When electrons in AuN2Te [P-1] is calculated with r2SCAN with spin–orbit coupling (remark: The undoped crystal's own electrons and holes change the coefficient by 10 μV/K or more up to 10¹⁸ per cm³ at 600 K and up to 10¹⁹ at 900 K, and the second set's often at heavier doping and lower temperature too. Those values hang on the gap, and on giving electrons and holes the same relaxation time. r2SCAN usually makes a gap too narrow. HSE06 gives these bands a gap of 1.13 eV), the Seebeck coefficient at 600 K and a carrier concentration of 1e+18 cm⁻³ is -690 uV/K, the Seebeck coefficient at 600 K and a carrier concentration of 1e+19 cm⁻³ is -502 uV/K, the Seebeck coefficient at 600 K and a carrier concentration of 1e+20 cm⁻³ is -305 uV/K and the Seebeck coefficient at 600 K and a carrier concentration of 1e+21 cm⁻³ is -118 uV/K.

We ran r2SCAN with spin–orbit coupling on hole-type charge carriers in Sr6YRh(BO3)6 [R-3, no. 148] (remark: The holes are so heavy that they may hop rather than move in bands, which the calculation assumes) and found that its Seebeck coefficient at 600 K and a carrier concentration of 1e+18 cm⁻³ is 760 uV/K, its Seebeck coefficient at 600 K and a carrier concentration of 1e+19 cm⁻³ is 561 uV/K, its Seebeck coefficient at 600 K and a carrier concentration of 1e+20 cm⁻³ is 362 uV/K and its Seebeck coefficient at 600 K and a carrier concentration of 1e+21 cm⁻³ is 155 uV/K.

When hole-type charge carriers in RbAlO2 [Fd-3m, no. 227] is calculated with r2SCAN with spin–orbit coupling, the Seebeck coefficient at 600 K and a carrier concentration of 1e+18 cm⁻³ is 814 uV/K, the Seebeck coefficient at 600 K and a carrier concentration of 1e+19 cm⁻³ is 616 uV/K, the Seebeck coefficient at 600 K and a carrier concentration of 1e+20 cm⁻³ is 417 uV/K and the Seebeck coefficient at 600 K and a carrier concentration of 1e+21 cm⁻³ is 218 uV/K.

When electron transport in Na2Pd(SeO4)2 [P-1, no. 2] is calculated with HSE06 with spin–orbit coupling (remark: The electrons are so heavy that they may hop rather than move in bands, which the calculation assumes), the Seebeck coefficient at 600 K and a carrier concentration of 1e+18 cm⁻³ is -782 uV/K, the Seebeck coefficient at 600 K and a carrier concentration of 1e+19 cm⁻³ is -584 uV/K, the Seebeck coefficient at 600 K and a carrier concentration of 1e+20 cm⁻³ is -385 uV/K and the Seebeck coefficient at 600 K and a carrier concentration of 1e+21 cm⁻³ is -185 uV/K.

We ran HSE06 with spin–orbit coupling on electron transport in cubic pyrochlore Ca2Nb2O7 and found that its Seebeck coefficient at 600 K and a carrier concentration of 1e+18 cm⁻³ is -616 uV/K, its Seebeck coefficient at 600 K and a carrier concentration of 1e+19 cm⁻³ is -419 uV/K, its Seebeck coefficient at 600 K and a carrier concentration of 1e+20 cm⁻³ is -232 uV/K and its Seebeck coefficient at 600 K and a carrier concentration of 1e+21 cm⁻³ is -102 uV/K.

When holes in SrSbSe2F [P4/nmm] is calculated with r2SCAN with spin–orbit coupling (remark: The undoped crystal's own electrons and holes change the coefficient by 10 μV/K or more up to 10¹⁹ per cm³ at 300 K, up to 10¹⁹ at 600 K and up to 10²⁰ at 900 K, and the second set's often at heavier doping and lower temperature too. Those values, of which some even have their sign reversed, hang on the gap, and on giving electrons and holes the same relaxation time. r2SCAN usually makes a gap too narrow. HSE06 gives these bands a gap of 0.06 eV), the Seebeck coefficient at 600 K and a carrier concentration of 1e+18 cm⁻³ is 5 uV/K, the Seebeck coefficient at 600 K and a carrier concentration of 1e+19 cm⁻³ is 36 uV/K and the Seebeck coefficient at 600 K and a carrier concentration of 1e+20 cm⁻³ is 74 uV/K.

When hole-type charge carriers in GeSiS3 [P21/c, no. 14] is calculated with HSE06 with spin–orbit coupling, the Seebeck coefficient at 600 K and a carrier concentration of 1e+18 cm⁻³ is 718 uV/K, the Seebeck coefficient at 600 K and a carrier concentration of 1e+19 cm⁻³ is 520 uV/K, the Seebeck coefficient at 600 K and a carrier concentration of 1e+20 cm⁻³ is 323 uV/K and the Seebeck coefficient at 600 K and a carrier concentration of 1e+21 cm⁻³ is 129 uV/K.

We ran r2SCAN with spin–orbit coupling on electrons in Li3YBi2 [P-3m1] (remark: The undoped crystal's own electrons and holes change the coefficient by 10 μV/K or more up to 10²¹ per cm³ at 300 K, up to 10²¹ at 600 K and up to 10²¹ at 900 K, and the second set's often at heavier doping and lower temperature too. Those values hang on the overlap, and on giving electrons and holes the same relaxation time. r2SCAN can close a real gap. HSE06 gives these bands no gap) and found that its Seebeck coefficient at 600 K and a carrier concentration of 1e+18 cm⁻³ is -25 uV/K, its Seebeck coefficient at 600 K and a carrier concentration of 1e+19 cm⁻³ is -26 uV/K, its Seebeck coefficient at 600 K and a carrier concentration of 1e+20 cm⁻³ is -39 uV/K and its Seebeck coefficient at 600 K and a carrier concentration of 1e+21 cm⁻³ is -70 uV/K.